DFT results

crystal & case & functional & remark & result \\
\hline
TiN(100) (clean surface) & reaction Hf(MeCp)2Me2 → C14H19Hf* + H* (by C-H scission, on the surface's metal atoms; Hf(MeCp)2Me2 = dimethylbis(methylcyclopentadienyl)hafnium), 1.78 nm² cell, gas at 10 Pa & transition-state theory on r²SCAN+rVV10 & this method missed its lab check on sticking probabilities; other bonds change too & log10 kr (reverse reaction, kr in s⁻¹) at 250 °C 2.3 \\
clean tungsten (110) surface & reaction MoCl5 → MoCl4* + Cl* at a full inhibitor layer of C6H6 (bound by C6H6 → C6H5* + ½ H2; 2.7 per nm²), 1.48 nm² cell, gas at 10 Pa & transition-state theory on rev-vdW-DF2//r²SCAN+rVV10 & not checked against measurements; each molecule is taken to wait as the bound ion; from a constrained structure, not a true saddle; the inhibitors move aside, over an unknown barrier; the rate leaves out the wait in a deeper state, so may be far too fast; the top may be a constrained point on the way into the layer; the top may be too high; with estimated vibrations & log10 kr (reverse reaction, kr in s⁻¹) at 400 °C -0.3 \\
bare Ru(0001) & reaction Cu(hfac)2 → Cu(hfac)* + hfac* (Cu(hfac)2 = bis(hexafluoroacetylacetonato)copper) at a full inhibitor layer of aniline (bound by aniline → C6H6N* + ½ H2; 1.9 per nm²), 1.57 nm² cell, gas at 10 Pa & transition-state theory on optB88-vdW//r²SCAN+rVV10 & not checked against measurements; from a constrained structure, not a true saddle; with estimated vibrations & log10 kr (reverse reaction, kr in s⁻¹) at 250 °C 6.6; log10 of the reaction probability at 250 °C 0.0 \\